Simulation summary

Q: What does r²SCAN give for VCrMnAl [F-43m]?
A: The Re(ε) at 633 nm is 6.3 and the imaginary part of the dielectric function at 633 nm is 19.

Task: estimate the HSE06 result for BaLaAlS₄ [P2₁/m].
Answer: computed energy band gap 2.61 eV

Task: estimate the r²SCAN result for Sc₅RhAl₄ [P4/mmm].
Answer: volume per atom 18.7 Å3/atom

Task: estimate the r²SCAN result for Ag₂Sc₂HfS₆ [P-31m].
Answer: me* (DOS) 1.5 m_e, effective conduction band density of states (300 K) 4.8e+19 cm⁻³, energy separation to the next conduction band 0.28 eV, hole effective mass mp* 0.58 m_e, density of states effective mass of holes 2.4 m_e and effective density of states for holes at T = 300 K 9.3e+19 cm⁻³

Task: estimate the r²SCAN result for Pd₂PtAu [R3m].
Answer: size of the spin moment per palladium atom with spin-orbit interaction included 0.17 μB, size of the spin moment per platinum atom with spin-orbit interaction included 0.18 μB and net μ_spin (SOC) 0.50 μB per formula unit

Q: What does r2SCAN+rVV10 give for Cs₂Sc₂US₆ [C2/m]?
A: The 5p orbital population per Cs atom (occupied states) is 6.0, the VBM-referenced center of mass of the occupied Cs 5p partial DOS is -9.15 eV, the 3d orbital population per Sc atom (occupied states) is 1.6, the 6d orbital population per U atom (occupied states) is 2.4, the 5f orbital population per U atom (occupied states) is 2.9 and the VBM-referenced center of mass of the occupied U 5f partial DOS is -0.75 eV.

Q: What does r²SCAN give for TaCoSi [Pnma]?
A: The average QTAIM atomic volume of Ta is 13.4 Å^3, the average QTAIM atomic volume of Co is 12.2 Å^3 and the average QTAIM atomic volume of Si is 13.4 Å^3.

Task: estimate the r²SCAN result for SrTa2F11 [Ibam].
Answer: average QTAIM atomic volume of Sr 16.2 Å^3, average QTAIM atomic volume of Ta 9.6 Å^3 and average QTAIM atomic volume of F 14.8 Å^3

Q: What does r²SCAN give for LaPtGaSi [Cmcm]?
A: The magnitude of the Ga quadrupole coupling constant is 13.1 MHz, the highest Ga NQR frequency is 7.15 MHz, the main component Vzz of the EFG tensor at Si is -2.43 ×10²¹ V/m² and the ηQ(Si) is 0.12.

Q: What does r²SCAN give for LaMg₃Ag₄ [R-3m]?
A: The shortest Mg–Ag bond length is 2.70 Å and the shortest La–Ag bond length is 3.25 Å.

Q: What does r²SCAN give for K₂Na(O₂)₄ [P-1]?
A: The spontaneous magnetization is 0.34 T.

Q: What does r²SCAN give for Th2CuC2 [I4/mmm]?
A: The Re(ε) at 633 nm is 6.2 and the imaginary part of the dielectric function at 633 nm is 12.

Q: What does r²SCAN give for HoTl₃ [Pm-3m]?
A: The partial DOS of Ho 5d states at EF per eV and Ho atom is 0.68, the partial DOS of Tl 6s states at EF per eV and Tl atom is 0.072 and the partial DOS of Tl 6p states at EF per eV and Tl atom is 0.30.

Q: What does r²SCAN give for LaNi₂Si [P6₃/mmc]?
A: The DOS at EF is 0.58 per eV per atom.

Q: What does r2SCAN+rVV10 give for CuGa₃As₂Te₂ [P-4m2]?
A: The me* (DOS) is 0.094 m_e, the effective conduction band density of states (300 K) is 7.2e+17 cm⁻³, the energy separation to the next conduction band is 0.54 eV, the hole effective mass mp* is 0.38 m_e, the density of states effective mass of holes is 1.1 m_e and the effective density of states for holes at T = 300 K is 2.8e+19 cm⁻³.

Task: estimate the r2SCAN+rVV10 result for KScP2S6 [Fdd2].
Answer: average QTAIM atomic volume of K 21.3 Å^3, average QTAIM atomic volume of Sc 10.2 Å^3, average QTAIM atomic volume of P 11.2 Å^3 and average QTAIM atomic volume of S 33.9 Å^3

Task: estimate the r²SCAN result for Sc₂Pt₅Al [Pbam].
Answer: mean ε2 over 800–2500 nm (interband only, no Drude term) 29

Task: estimate the r2SCAN+rVV10 result for SrBi₂O₄ [C2/m].
Answer: average QTAIM atomic volume of Sr 16.9 Å^3, average QTAIM atomic volume of Bi 23.1 Å^3 and average QTAIM atomic volume of O 15.3 Å^3

Task: estimate the r²SCAN result for NbVGeC [P-3m1].
Answer: Re(ε) at 633 nm -0.54 and imaginary part of the dielectric function at 633 nm 18

Q: What does r²SCAN give for UReC2 [Pnma]?
A: The 6d orbital population per U atom (occupied states) is 2.7, the 5f orbital population per U atom (occupied states) is 2.8, the centroid of the occupied U 5f PDOS (EF = 0) is -1.36 eV, the 5d orbital population per Re atom (occupied states) is 5.3, the centroid of the occupied Re 5d PDOS (EF = 0) is -4.05 eV and the 2p orbital population per C atom (occupied states) is 3.0.

Q: What does r2SCAN+rVV10 give for InIr2Te3 [P-3m1]?
A: The partial DOS of In 5s states at EF per eV and In atom is 0.13, the partial DOS of In 5p states at EF per eV and In atom is 0.22, the partial DOS of Ir 5d states at EF per eV and Ir atom is 0.64, the partial DOS of Te 5s states at EF per eV and Te atom is 0.015 and the partial DOS of Te 5p states at EF per eV and Te atom is 0.55.

Task: estimate the r2SCAN+rVV10 shifted to the HSE06 gap result for FrAgNpSe₃ [Cmcm].
Answer: computed absorption onset relative to the band gap 0.21 eV, photon energy hν at the 10 per micron onset of direct absorption 2.17 eV, direct optical absorption coefficient α at λ = 589 nm 3.7 per μm and photovoltaic efficiency limit of a 0.5 μm film from direct optical transitions 19.8 %

Q: What does r²SCAN give for CsIrP₄O₁₂ [P2₁]?
A: The average Bader charge of Cs is 0.94 e, the average Bader charge of Ir is 1.62 e, the average Bader charge of P is 3.87 e and the average Bader charge of O is -1.50 e.

Task: estimate the r2SCAN+rVV10 result for LiMn₃Se₂S₄ [P-3m1].
Answer: small-sphere absorption in water over the 400–700 nm range 17 μm²/μm³ and small-sphere absorption in water over the 700–1350 nm range 8.3 μm²/μm³